1. the reactant complex of the gas-phase abstraction Rh(Me-amd)(CO)2 + O → Rh(CH3NC(CH3)NCH2)(CO)2 + OH, triplet; Me-amd: N,N'-dimethylacetamidinate: r2SCAN-D4//ωB97X-D3(BJ) (remark: not checked against measurements) enthalpy relative to the separated reactants at 298 K -130.9 kJ/mol
2. pre-reactive complex for gas-phase ligand exchange between Zr(CH₃)₃Cl and Al(CH₃)₃ to form Zr(CH₃)₄ and Al(CH₃)₂Cl, singlet: PW6B95-D3(BJ)//ωB97X-D3(BJ) (remark: not checked against measurements) enthalpy relative to the separated reactants at 298 K -80.9 kJ/mol
3. product complex of the gas-phase silylation Ni(CH2CHCH2)Cp + SiHCl3 → Ni(SiCl3)Cp + CH3CHCH2, singlet: r2SCAN-D4//ωB97X-D3(BJ) (remark: not checked against measurements) enthalpy relative to the separated reactants at 298 K -107.8 kJ/mol
4. the product complex of the gas-phase ligand exchange AlH(CH3)2 + TiCl4 → AlH(CH3)Cl + Ti(CH3)Cl3, singlet: ωB97M-V//ωB97X-D3(BJ) (remark: not checked against measurements) enthalpy relative to the separated reactants at 298 K -92.5 kJ/mol
5. the reactant complex of the gas-phase oxidative addition RuCl2(CO)2 + CH3OH → RuH(CH3O)Cl2(CO)2, singlet: PW6B95-D3(BJ)//ωB97X-D3(BJ) (remark: not checked against measurements) enthalpy relative to the separated reactants at 298 K -116.4 kJ/mol
6. the reactant complex of the gas-phase oxidative addition IrH(PF3)3 + HI → IrH2I(PF3)3, singlet: r2SCAN-D4//ωB97X-D3(BJ) (remark: not checked against measurements) enthalpy relative to the separated reactants at 298 K -47.9 kJ/mol
7. product complex (PC) of the gas-phase protolysis reaction Sn(N(CH₃)₂)4 + HCOOH → Sn(N(CH₃)₂)3(HCOO) + HN(CH₃)₂, singlet: r2SCAN-D4//ωB97X-D3(BJ) (remark: not checked against measurements) enthalpy relative to the separated reactants at 298 K -122.9 kJ/mol
8. the reactant complex of the gas-phase ligand exchange Mo(CH2CHCH2)4 + AlCl3 → Mo(CH2CHCH2)3Cl + Al(CH2CHCH2)Cl2, singlet: PBE0-D3(BJ)//ωB97X-D3(BJ) (remark: not checked against measurements) enthalpy relative to the separated reactants at 298 K -82.2 kJ/mol
9. product complex of the gas-phase abstraction Cu(dmap)2 + OH → Cu(CH3N(CH3)CHCH(CH3)O)(dmap) + H2O, singlet; dmap: 1-dimethylamino-2-propoxide: PBE0-D3(BJ)//ωB97X-D3(BJ) (remark: not checked against measurements) enthalpy relative to the separated reactants at 298 K -190.9 kJ/mol
10. gas-phase InF₃ + GeH₃ abstraction product complex before separation into InF₂ and GeH₃F, doublet: PW6B95-D3(BJ)//ωB97X-D3(BJ) (remark: not checked against measurements) enthalpy relative to the separated reactants at 298 K -170.9 kJ/mol
11. product-side complex on the gas-phase silylation pathway from IrCl₃ + SiH₂Cl₂ to Ir(SiHCl₂)Cl₂ + HCl, triplet: ωB97M-V//ωB97X-D3(BJ) (remark: not checked against measurements; strong spin-orbit coupling is left out) enthalpy relative to the separated reactants at 298 K -120.6 kJ/mol
12. pre-reactive complex for gas-phase ligand exchange between SiHCl(CH₃)₂ and AlH₃ to form SiH₂ClCH₃ and AlH₂(CH₃), singlet: PW6B95-D3(BJ)//ωB97X-D3(BJ) (remark: not checked against measurements) enthalpy relative to the separated reactants at 298 K -46.3 kJ/mol